Q: What does TM give for OsBa2N2 [I4/mmm]?
A: The volume is 22.3 Å³ per atom.

Task: estimate the TM result for TiSnS2Se2 [Cm] (-2.4% uniaxial strain along [010], other dimensions held).
Answer: density of states within about 0.2 eV of the Fermi level 0.193 states/eV per atom